According to DFT (r2SCAN), PbSnCd2Ge2P2As2 in P1 (biaxially strained by -0.8% in the (100) plane) has a DOS near E_F (about ±0.2 eV) of 0.059 states/eV per atom, an energy relative to the unstrained structure of 0.978 meV/atom and an average in-plane stress (tensile positive) of -0.827 GPa.

According to hybrid DFT (HSE06), BaAlZn2Ga2 in P-3m1 has an enthalpy of formation of -0.22 eV atom⁻¹.

According to DFT (PBEsol), Ge4RuP4 in P1 (biaxially strained by -3% in the (001) plane) has an average volume per atom of 17.2 A^3/atom.

At the r²SCAN+SOC level, Au4In2SnBi3Sb2 in I-42m shows an average volume per atom of 26.7 A^3/atom.

At the SCAN level, AuLaNaAs in F-43m shows a calculated E_g^dir of 0.887 eV.

According to PET-MAD-S 1.6 (machine-learned potential), ordered HgSe0.75Te0.25 in R3m (biaxially strained by -2.4% in the (11-20) plane) has an average volume per atom of 30.4 A^3/atom.

According to hybrid DFT (HSE06), D03 LaMg3 (remark: doubtful: the k-mesh, or the interpolation on it, may be too coarse) has a DOS near E_F (about ±0.2 eV) of 0.382 states/eV per atom and an average v_F of 7.276 10⁵ m/s.

According to DFT (LDA), Hg5MgS2Te4 in P3m1 (external pressure of 6 GPa) has an average volume per atom of 27.4 A^3/atom.